Computed values

Task: estimate the hybrid DFT (HSE06) result for the (N_P–V_In) defect complex in ZB InP (charge -2, spin 1/2, about Cs symmetry, nucleus: P with 3 In at 2.55 to 2.56 Å, with the most spin) (remark: the isotropic part lacks core polarization).
Answer: weakest principal phosphorus-31 hyperfine coupling 46.0 MHz, middle principal phosphorus-31 HFC value by magnitude 46.3 MHz and ³¹P HFC Azz (principal value of largest magnitude) 770 MHz